Computed values

wurtzite ZnO (P63mc), Sb on Zn's site, charge +3 by HSE06 (partly with r2SCAN force constants) + T-matrix (remark: not checked against measurements; the defect's scattering is probably a little low; a charged defect's resonance can depend on the cell's size; the change in the bonds probably reaches beyond the atoms calculated) -> minimum resonant phonon-scattering frequency, sharp or broad, from the phase shifts δ(ω) 2.1 THz
rutile tin dioxide, B atom occupying a Sn lattice site, charge state -1, B relaxed off-center, resembling an interstitial–vacancy pair by PBEsol (partly with r2SCAN force constants) + T-matrix (remark: not checked against measurements; the defect's scattering is probably a little low; a charged defect's resonance can depend on the cell's size) -> minimum resonant phonon-scattering frequency, sharp or broad, from the phase shifts δ(ω) 2.7 THz